Simulation summary

According to HSE, LiRhS2 [P-3m1] has a volume of 15.6 Å³ per atom. At the r²SCAN level, a (112̄0) slab of trigonal Al₂Ni₃PdHf₂ [P3m1] (6.1-Å-thick slab) shows a mean distance to the nearest neighbour of 2.471 Å, a distance between the film's outermost nuclei of 4.246 Å and a shortest distance between two atoms of 2.353 Å. According to HSE, a Sc-on-Ti substitution (Sc_Ti) in tetragonal PtFeTi₂ [P4/mmm] (on 1 of 16 sublattice sites) (remark: doubtful: it includes the strain energy of another functional's geometry) has a substitution energy of -0.03 eV. At the PET-OMat-S (machine-learned potential) level, a neutral Na vacancy defect (Vac_Na) (2-fold site) in orthorhombic ordered Rb₀.₅Na₂.₅As [Immm] (32-atom cell, chemical potentials of the pure elements) shows a formation energy of 1.24 eV. At the r²SCAN level, PdZn8 [I4/mmm] shows a volume of 13.9 Å³ per atom. According to GGA-PBEsol, a neutral Ag-on-Au antisite (next to 1 Ag and 7 In) in Au3Ag2In4 [P3m1] (36-atom cell) has a density of states within about 0.4 eV of the Fermi level of 0.352 states/eV per atom. At the SevenNet-l3i5 (machine-learned potential) level, the (010) surface of Sc2BiSbO8 [Cmmm] (6.9 Å film) shows a surface energy of 0.46 J/m². According to r²SCAN, rhombohedral CdRb₄P₂ [R3̄m] has a calculated widest gap near the Fermi level of 0.960 eV and a calculated gap between filled and empty levels of 0.960 eV. At the WC level, tetragonal In₂Sc₄O [I4/mmm] (remark: doubtful: it includes the strain energy of another functional's geometry) shows a formation energy of -1.19 eV per atom. At the GGA-PBEsol level, Ti3TaNb2Ru6 [P-3m1] shows a density of states within about 0.4 eV of the Fermi level of 1.095 states/eV per atom, a shear modulus (Hill average) of 73.89 GPa, a Young's modulus (Hill average) of 201.6 GPa, an elastic constant C11 of 355.4 GPa, an elastic constant C12 of 199.2 GPa and an elastic constant C13 of 187.7 GPa. At the HSE level, a 2D slab of Ta₂BSe₂ shows a density of states within about 0.4 eV of the Fermi level of 0.265 states/eV per atom. At the GGA-PBEsol level, a (112̄0) slab of rhombohedral Ni₂ZrCaSb₂ [R3m] (8.7-Å-thick slab) shows an electron affinity of 3.64 eV. According to r²SCAN, a (110) slab of cubic GaFeMnV [F4̄3m] (6.0-Å-thick slab) (remark: doubtful) has a calculated band gap of 0.00 eV. According to GGA-PBEsol, a (100) slab of tetragonal SnTa₂ [I4/mmm] (8.8-Å-thick slab) has a density of states within about 0.2 eV of the Fermi level of 0.684 states/eV per atom. At the r²SCAN level, a (001) slab of monoclinic Al₈Cu₂Co [C2/m] (5.0-Å-thick slab) shows a work function of 4.11 eV. At the GGA-PBEsol level, a (112̄0) slab of rhombohedral Cu₃Ni₂Ru₂ [R3m] (5.1-Å-thick slab) shows a work function of 4.54 eV.